Computed values

Crystal  Case  Theory  Remark  R(H-O) in the transition-state geometry, new bond [Å]  R(Cu-O) in the transition-state geometry, new bond [Å]  d(O–H) at the TS (bond cleaved) [Å]  d(Cu–O) at the TS (bond cleaved) [Å]  d(Cu–N) at the TS (bond cleaved) [Å]  Lower bound on the imaginary vibrational wavenumber of the transition state [cm-1]
α-cristobalite SiO2(101) with 4.9 single silanols per nm²  reaction O-Cu(dmap)* + H2O → O-Cu(OH)* + Hdmap (co-reactant's ligand exchange; following O-H* + Cu(dmap)2 → O-Cu(dmap)* + Hdmap; the grafted Cu is bonded to one O and one OH of the surface; dmap = 1-dimethylamino-2-propoxo), 1.63 nm² cell  r²SCAN+rVV10  the reference surface relaxed to a lower form  1.41  1.99  1.07  2.31  2.01  215